First-principles data

| Compound | Case | Method | Remark | C_Q (e²qQ/h) of ²H [MHz] | Quadrupole asymmetry parameter η |
|---|---|---|---|---|---|
| amorphous Ga-Zn oxide (Ga:Zn = 5:1) | H atom (of a hydroxyl; nearest O at 0.982 and 1.88 Å; its O has Ga at 1.90 Å (which has 4 O), Ga at 2.04 Å (5 O)) at interstitial H (charge +1; as a hydroxyl; nearest metals Ga at 2.3 Å, Ga at 2.4 Å, Ga at 2.6 Å, Zn at 2.6 Å and Ga at 3.1 Å) | LAK on r2SCAN geometries | such values missed their lab check, which had only other elements; a learned potential made the glass | 0.239 | 0.10 |